Calculated properties

Within r²SCAN+D3(BJ), SnVHfS₆ [P3m1, trigonal] (no spin) is found to have a calculated energy gap of 0.00 eV. Ti₆CO₂ [P3̄1m, trigonal] was studied in PBEsol, where its calculated energy gap equals 0.00 eV. Within SOGGA11, ordered Ga₀.₅Al₀.₅Bi [Pmm2, orthorhombic] is found to have a calculated energy gap of 0.00 eV. Within HSE06, Ag3PSe4 [Pmn21] is found to have a calculated energy gap of 1.39 eV. Sn₃Ta₂S₃Se₇ [P3m1, trigonal] was studied in HSE06, where its calculated energy gap equals 0.00 eV. Within optB88-vdW, TaSe₂ [R3̄m, rhombohedral] (-1.6% biaxial strain in the (0001) plane) is found to have a calculated energy gap of 0.00 eV. In experiments on unstrained TaSe2 (phase not stated), the band gap is 0 eV (a metal, no gap). Within evGW0@r²SCAN, MgCa₅Te₅S [Cm, monoclinic] (+1.5% biaxial strain in the (100) plane) is found to have a calculated energy gap of 3.16 eV. Within vdW-DF, Hf₃S₂Se₂Te₂ [P3m1, trigonal] is found to have a calculated energy gap of 0.00 eV. GaIn₃AsSb₃ [R3m, rhombohedral] (-0.8% biaxial strain in the (10-10) plane) was studied in HSE06, where its calculated energy gap equals 0.00 eV. Sc9Al3O2 [P-3m1] (-2.4% uniaxial strain along [11-20]) was studied in r²SCAN, where its calculated energy gap equals 0.00 eV. AlK₃F₆ [I4/m, tetragonal] (on the lattice of Rb3AlF6) was studied in rSCAN, where its calculated energy gap equals 6.68 eV. Within HSE06, ZnMnIn₂F₆ [Fm3̄m, cubic] (-2% uniaxial strain along [110]) is found to have a calculated energy gap of 3.64 eV.